Simulation summary

* CoMnF4 [Cmmm]: DFT-PBEsol total density of states (TDOS) at EF 0.342 states/eV per atom, spin polarisation near the Fermi level 100 %, maximum spin magnetic moment on a single atom 4.479 μB
* Ga2Y [P6/mmm]: DFT-PBE total density of states (TDOS) at EF 0.423 states/eV per atom, mean Fermi speed 6.466 10⁵ m/s
* HfTiSi2 [P21/m]: DFT-PBE total density of states (TDOS) at EF 0.242 states/eV per atom
* InBNSb [P3m1]: DFT-PBEsol total density of states (TDOS) at EF 0.157 states/eV per atom